Simulation summary

rhombohedral In6WO12 (space group #148) by PBE (remark: doubtful: it includes the strain energy of another functional's geometry) -> E_form -1.64 eV per atom
orthorhombic ordered Nb0.5Ta0.5Si2 (space group #51) by LDA -> E_form -0.42 eV per atom
orthorhombic AgLiTa2S6 (space group #65) by optB88-vdW -> E_form -0.99 eV per atom
Ti2CS MAX phase by PBEsol -> E_form -1.39 eV per atom
monoclinic ordered In0.75Al0.25As (space group #9) by LDA -> E_form -0.26 eV per atom
cubic ThLa (space group #221) by PBEsol -> E_form 0.22 eV per atom
cubic HfO2 by PBEsol -> E_form -3.62 eV per atom; vs observed: HfO2 (phase not stated): formation enthalpy -1113.7 kJ/mol
orthorhombic Eu2Au5C4 (space group #69) by PBE+U -> E_form 0.94 eV per atom
AuCu3-type LaBi3 by MACE-MPA-0 (machine-learned potential) -> E_form -0.57 eV per atom
MgTi2O5 (space group Pmmn) by WC (remark: doubtful: it includes the strain energy of another functional's geometry) -> E_form -2.93 eV per atom; vs observed: MgTi2O5 (Cmcm): formation enthalpy -2509.3 kJ/mol, or -3.251 eV/atom (298 K, solution calorimetry)
tetragonal Sc2MnAlO6 (space group #123) by LDA -> E_form -2.87 eV per atom
tetragonal ordered Zn0.5Cd0.5Te (space group #123) by PET-OMat-S (machine-learned potential) -> E_form -0.20 eV per atom
hexagonal AlBNAs (space group #187) by rVV10 (remark: doubtful: it relaxed to a cell whose proportions differ from the given one's by over 8%) -> E_form -0.25 eV per atom
orthorhombic ordered AlP0.375As0.625 (space group #38) by PBEsol -> E_form -0.48 eV per atom
tetragonal ordered Ta0.5Nb0.5Te4 (space group #89) by r2SCAN (remark: doubtful: it includes the strain energy of another functional's geometry) -> E_form -0.32 eV per atom
cubic PbZrO3, started as Pm-3m by r2SCAN -> E_form -2.73 eV per atom
NaScZr2O6 (space group Fm-3m) by MACE-MPA-0 (machine-learned potential) -> E_form -2.78 eV per atom
orthorhombic InGaAlAs3 (space group #44) by LDA -> E_form -0.34 eV per atom
trigonal Ni5Pd (space group #164) by MACE-MPA-0 (machine-learned potential) -> E_form 0.07 eV per atom
rhombohedral Hf2Si4C5 (space group #166) by PET-OMat-S (machine-learned potential) (remark: doubtful: it includes the strain energy of another functional's geometry) -> E_form -0.22 eV per atom
orthorhombic SnZnSSe (space group #26) by MACE-MPA-0 (machine-learned potential) (remark: doubtful: it includes the strain energy of another functional's geometry) -> E_form -0.46 eV per atom
NbTa2C3 (space group P-3m1) by r2SCAN -> E_form -0.72 eV per atom
rhombohedral In2Ga2N3F3 (space group #146) by LDA -> E_form -1.21 eV per atom
rhombohedral CrMnTe2 (space group #160) by PBEsol (remark: doubtful: it includes the strain energy of another functional's geometry) -> E_form 0.25 eV per atom